Computed values

[r²SCAN] alpha-Al2O3 (space group R-3c), Ga on Al's site next to a vacancy of O, net spin 1 μB at charge +1 and 0 μB at charge 0 (remark: one charge is never the lowest (negative U); this method missed its lab check): transition level above valence band (+1/0) = 2.43 eV, transition level below conduction band (+1/0) = 4.73 eV